1. rhombohedral Ca₂MgAl₃ [R3̄m], substitutional In on the Al site (In(Al)), substitution level 1/24: r2SCAN meta-GGA a 5.793 Å, lattice parameter c 14.07 Å, average distance from the impurity site to the 6 nearest atoms 2.959 Å, relative change in volume per atom 0.667 %
2. rhombohedral silicon phosphide [R3̄m]: HSE06+D3 a 3.511 Å, lattice parameter c 23.05 Å, calculated density 2.391 g/cm^3, nearest-neighbor distance averaged over all atoms 2.254 Å, mean interlayer distance 7.684 Å; vs measured: SiP (Cmc21): density 2.4 g/cm³ (powder)
3. orthorhombic perovskite potassium niobium oxide, substitutional H on the O site (H(O)) (6-fold site), substitution level 1/18: r2SCAN meta-GGA a 3.984 Å, unit-cell parameter b 5.680 Å, lattice parameter c 5.681 Å, mean dopant–nearest-neighbour distance 2.185 Å, relative change in volume per atom -1.214 %
4. monoclinic Pt₃In [C2/m], substitutional Pb on the In site (Pb(In)), substitution level 1/8: r2SCAN meta-GGA a 5.796 Å, unit-cell parameter b 5.797 Å, lattice parameter c 8.317 Å, average distance from the impurity site to the 12 nearest atoms 2.883 Å, relative change in volume per atom 0.726 %
5. trigonal TaSi₄C₅ [P3m1]: r2SCAN meta-GGA a 3.129 Å, lattice parameter c 13.11 Å
6. Ba2AuSb [P4/mmm]: DFT (PBEsol) a 5.685 Å, lattice parameter c 4.132 Å
7. orthorhombic copper(I) dicyanamide [Cmcm], substitutional Ru on the Cu site (Ru(Cu)), substitution level 1/6: r2SCAN+D3(BJ) a 3.331 Å, unit-cell parameter b 5.743 Å, lattice parameter c 15.74 Å, average distance from the impurity site to the 2 nearest atoms 1.971 Å, relative change in volume per atom -1.047 %
8. tetragonal Be₃ZnO₄ [I4̄2m], substitutional Hg on the Zn site (Hg(Zn)), substitution level 1/4: r2SCAN meta-GGA a 4.081 Å, lattice parameter c 7.870 Å, average distance from the impurity site to the 4 nearest atoms 2.109 Å, relative change in volume per atom 3.403 %